First-principles data

HSE gives CsRb3H4Se4 [P1] a hole effective mass mh* harmonically averaged over directions of 0.990 m₀ and a ΔE_mix vs. P-1 CsHSe and P-1 RbHSe of 3.696 meV atom⁻¹.
GFN1-xTB (tight binding) gives GaB3N3P [R3m] a hole effective mass mh* harmonically averaged over directions of 0.406 m₀, a VRH shear modulus G of 127.5 GPa, a Hill Young's modulus EH of 316.7 GPa, an elastic stiffness c11 of 351.3 GPa and an elastic stiffness c12 of 116.6 GPa.